| compound | system | method | remark | critical defect density nc for a 10% loss of lattice thermal conductivity (LTC) at 300 K [cm^-3] | critical defect density nc for a 50% loss of lattice thermal conductivity (LTC) at 300 K [cm^-3] |
|---|---|---|---|---|---|
| 3C-silicon carbide | C vacancy, +2 charge state, excluding phonon scattering by free carriers | PBEsol (partly with r²SCAN force constants) + T-matrix and Boltzmann transport | the same calculation in r2SCAN missed its lab check on dopants that give free carriers; the defect's scattering is probably a little low; may not be converged in the phonon mesh; from a small supercell, whose images affect the defect strongly; a lower structure may have been missed; this charge state may not be the stable one | 3.3e+18 | 6.4e+19 |